α-quartz silicon dioxide, Ag$_{i}$, charge +2, spin 1/2, about C2 symmetry, nucleus: Ag with 6 O at 2.06 to 2.50 Å, part of the defect and with the most spin
functional: HSE06
remark: transition-metal guests' couplings missed their lab check; the orbital term is left out, and may be large
principal ¹⁰⁷Ag hyperfine coupling constant of smallest magnitude: 10.6 MHz
intermediate-magnitude principal value of the ¹⁰⁷Ag hyperfine tensor: 31.8 MHz
strongest principal component of the silver-107 hyperfine interaction: -95.7 MHz
core-polarization part of the isotropic ¹⁰⁷Ag hyperfine coupling: 19.6 MHz